Ru (P63/mmc), Sb migration by the vacancy mechanism, on Ru's site, paired with a vacancy of Ru by r2SCAN => net atomic charge of Sb from Bader analysis, lowest-energy state 0.41 e, local magnetic moment on Sb in the most stable configuration 0 Bohr magnetons, defect-induced volume change upon relaxation, lowest-energy state 1.6 Å^3, shortest Sb–Ru interatomic distance in the most stable configuration 2.65 angstrom
TiC (Fm-3m), vacancy-mediated migration of Sb, on the C sublattice, in a pair with one C vacancy by r2SCAN => Bader charge on Sb at the saddle point -0.25 e, magnetic moment of Sb at the transition state 0 Bohr magnetons, relaxation volume at the saddle point 26.0 Å^3, d_min(Sb-C) at the TS 2.12 angstrom, d_min(Sb-Ti) at the TS 2.44 angstrom